Computed values

When an In atom (bonded to 5 O; 2.27 Å from the defect) at an O vacancy (charge +2; the missing O was bonded to 2 In and 1 Zn; nearest metals Zn at 1.9 Å, In at 1.9 Å, In at 2.3 Å, In at 3.1 Å and In at 3.2 Å) in amorphous InGaZnO_x (In/Ga/Zn molar ratio 4/1/1) is calculated with LAK on r2SCAN geometries (remark: such values missed their lab check, which had only other elements; a learned potential made the glass), the quadrupole coupling C_Q of ¹¹⁵In is 284 MHz.
When an In atom (bonded to 4 O; to 5 O without the defect; 2.30 Å from the defect) at an O vacancy (charge +2; the missing O was bonded to 2 In and 1 Ga; nearest metals In at 2.3 Å, In at 2.4 Å, Ga at 3.3 Å, In at 3.4 Å and In at 3.6 Å) in amorphous indium gallium oxide with an atomic In:Ga ratio of 1:1 is calculated with LAK on r2SCAN geometries (remark: such values missed their lab check, which had only other elements; a learned potential made the glass), the quadrupole coupling C_Q of ¹¹⁵In is 291 MHz.
We ran HSE06 on r2SCAN geometries on an In atom (bonded to 5 O; to 6 O without the defect; 2.37 Å from the defect) at an O vacancy (charge 0; the missing O was bonded to 3 In and 1 Ga; nearest metals In at 1.5 Å, In at 2.4 Å, Ga at 2.5 Å, In at 2.6 Å and In at 2.8 Å) in amorphous indium gallium oxide with an atomic In:Ga ratio of 3:1 (remark: such values missed their lab check, which had only other elements; a learned potential made the glass; it may ionize in a larger cell; includes a lasting rearrangement of the glass) and found that its quadrupole coupling C_Q of ¹¹⁵In is 223 MHz.
We ran HSE06 on r2SCAN geometries on an In atom (bonded to 5 O; to 6 O without the defect; 3.61 Å from the defect) at interstitial H (charge -1; as a hydroxyl; nearest metals In at 2.6 Å, In at 2.7 Å, In at 2.7 Å, In at 3.0 Å and In at 3.1 Å) in amorphous indium zinc oxide with an atomic In:Zn ratio of 5:1 (remark: such values missed their lab check, which had only other elements; a learned potential made the glass; it may ionize in a larger cell; metals trap two of the electrons, and in HSE06 such forms are almost never as stable as charge +1; includes a lasting rearrangement of the glass) and found that its quadrupole coupling C_Q of ¹¹⁵In is -270 MHz.